{"formula": "TiCl4", "sg": "P2/c", "case": "cell parameters taken from ZrCl4", "xc": "PBE+D3(BJ)", "remark": "doubtful", "hole mass (harmonic mean over directions) [m_e]": 3.237}
{"formula": "YInN2", "sg": "I4/mmm", "xc": "DFT-r2SCAN", "remark": "doubtful", "hole mass (harmonic mean over directions) [m_e]": 0.401}
{"formula": "YSc3Ni4Sb4", "sg": "P-43m", "case": "pressure: 12 GPa", "xc": "DFT-PBEsol", "hole mass (harmonic mean over directions) [m_e]": 0.355}
{"formula": "RbLaSn2O6", "sg": "P4/mmm", "xc": "PBEsol+D3", "remark": "doubtful", "hole mass (harmonic mean over directions) [m_e]": 1.974}
{"formula": "Y3Sc2GaN6", "sg": "P3m1", "xc": "DFT-PBE", "hole mass (harmonic mean over directions) [m_e]": 0.535}
{"formula": "Al4PAsSb2", "sg": "P1", "xc": "DFT-PBE", "hole mass (harmonic mean over directions) [m_e]": 0.220}
{"formula": "BaCdAsF", "sg": "P4/nmm", "case": "+2% uniaxial strain parallel to [001]", "xc": "DFT-PBEsol", "hole mass (harmonic mean over directions) [m_e]": 0.344, "energy relative to the unstrained cell [meV/atom]": 1.072, "uniaxial stress, positive in tension [GPa]": 0.879}
{"formula": "Cs2InScH6", "sg": "Fm-3m", "case": "cell parameters taken from Cs2InAlH6", "xc": "DFT-PBEsol", "hole mass (harmonic mean over directions) [m_e]": 0.504}
{"formula": "Ga5AlP5As", "sg": "Cm", "case": "+0.5% isotropic strain within the (001) plane", "xc": "vdW-DF2", "hole mass (harmonic mean over directions) [m_e]": 0.231}
{"formula": "KAuSeO6", "sg": "P312", "xc": "DFT (LDA)", "hole mass (harmonic mean over directions) [m_e]": 3.647}
{"formula": "YSc3Al2N6", "sg": "C2", "case": "-1% isotropic strain within the (001) plane", "xc": "DFT-r2SCAN", "hole mass (harmonic mean over directions) [m_e]": 0.431, "energy relative to the unstrained cell [meV/atom]": 3.536, "mean in-plane stress, positive in tension [GPa]": -5.237}
{"formula": "LiCaHSnO4", "sg": "P2_1", "xc": "DFT-PBEsol", "remark": "doubtful", "hole mass (harmonic mean over directions) [m_e]": 2.148}
{"formula": "14H-SiC", "sg": "P3m1", "case": "+3% biaxial strain in the (10-10) plane", "xc": "DFT-PBEsol", "hole mass (harmonic mean over directions) [m_e]": 0.650, "mean in-plane stress, positive in tension [GPa]": 14.82, "lab value": "unstrained SiC (phase not stated): hole mass = 1 m_e (mean value)"}
{"formula": "anatase TiO2", "sg": "I41/amd", "case": "at 9 GPa", "xc": "DFT-PBEsol", "hole mass (harmonic mean over directions) [m_e]": 1.374, "lab value": "TiO2 (anatase, I41/amd) at ambient pressure: hole mass = 0.8 m_e"}
{"formula": "ZnO", "sg": "R-3m", "xc": "r2SCAN+D3(BJ)", "remark": "doubtful", "hole mass (harmonic mean over directions) [m_e]": 0.779, "lab value": "ZnO (P63mc): hole mass = 0.59 m_e (overall value)"}
{"formula": "KNaH2Te2", "sg": "Pm", "case": "+3.6% uniaxial strain along [010], other dimensions held", "xc": "WC", "hole mass (harmonic mean over directions) [m_e]": 0.533, "energy relative to the unstrained cell [meV/atom]": 2.516, "uniaxial stress, positive in tension [GPa]": 0.771}
{"formula": "LaYAl2O6", "sg": "P-3m1", "xc": "SCAN", "hole mass (harmonic mean over directions) [m_e]": 1.754}
{"formula": "ScGaAl2N4", "sg": "P-42m", "xc": "LAK", "hole mass (harmonic mean over directions) [m_e]": 2.101}
{"formula": "LuTaO4", "sg": "P-4m2", "xc": "LDA (VWN)", "hole mass (harmonic mean over directions) [m_e]": 1.378}
{"formula": "Pb7Bi4Se13", "sg": "C2/m", "case": "-1% uniaxial strain parallel to [100]", "xc": "DFT (LDA)", "hole mass (harmonic mean over directions) [m_e]": 0.788, "energy relative to the unstrained cell [meV/atom]": 0.396, "uniaxial stress, positive in tension [GPa]": -0.456}
{"formula": "CdZn5S6", "sg": "P3m1", "xc": "PBEsol+U", "hole mass (harmonic mean over directions) [m_e]": 0.593}
{"formula": "K2AgAlCl6", "sg": "Fm-3m", "case": "+1.6% (001) biaxial strain, out-of-plane dimension fixed", "xc": "DFT-PBE", "remark": "doubtful", "hole mass (harmonic mean over directions) [m_e]": 1.059}
{"formula": "ZrF4", "sg": "P2/c", "xc": "r2SCAN+D3(BJ)", "remark": "doubtful", "hole mass (harmonic mean over directions) [m_e]": 2.858}
{"formula": "Li2AgAuPd2O4", "sg": "Pmm2", "case": "+2% (100) biaxial strain, out-of-plane dimension fixed", "xc": "DFT-PBE", "remark": "doubtful: the gap is so narrow that the bands may be inverted", "hole mass (harmonic mean over directions) [m_e]": 0.530}
{"formula": "MgZnSSe", "sg": "Pmm2", "case": "+1% uniaxial strain along [001]", "xc": "DFT-PBE", "hole mass (harmonic mean over directions) [m_e]": 0.443, "energy relative to the unstrained cell [meV/atom]": 0.263, "uniaxial stress, positive in tension [GPa]": 0.409}
{"formula": "Y4AsO4Cl", "sg": "P2/m", "case": "ε = +1% along [010], all other strain components zero", "xc": "DFT-PBE", "remark": "doubtful", "hole mass (harmonic mean over directions) [m_e]": 0.741}
{"formula": "KBiTi2O6", "sg": "Fm-3m", "case": "on the lattice of KBiHf2O6", "xc": "DFT-r2SCAN", "remark": "doubtful", "hole mass (harmonic mean over directions) [m_e]": 1.601}
{"formula": "BaLiTeF", "sg": "P4/nmm", "xc": "PBE+D3(BJ)", "hole mass (harmonic mean over directions) [m_e]": 0.658, "shear modulus (Hill average) [GPa]": 25.17, "Young's modulus (Hill average) [GPa]": 63.02, "elastic constant C11 [GPa]": 83.72, "elastic constant C12 [GPa]": 22.23}
{"formula": "MgZn3O4", "sg": "P3m1", "case": "+3% biaxial strain in the (0001) plane, other dimensions held", "xc": "DFT-r2SCAN", "hole mass (harmonic mean over directions) [m_e]": 0.925}
{"formula": "Zn2SnSiO6", "sg": "R3", "xc": "DFT-PBE", "hole mass (harmonic mean over directions) [m_e]": 2.151}
{"formula": "AlBN2", "sg": "R3m", "case": "+2% (0001) biaxial strain, out-of-plane dimension fixed", "xc": "DFT-PBEsol", "remark": "doubtful", "hole mass (harmonic mean over directions) [m_e]": 0.654}
{"formula": "Ge5Si", "sg": "Imm2", "case": "+1.5% (001) biaxial strain, out-of-plane dimension fixed", "xc": "DFT (LDA)", "hole mass (harmonic mean over directions) [m_e]": 0.066, "energy relative to the unstrained cell [meV/atom]": 5.242, "mean in-plane stress, positive in tension [GPa]": 2.545}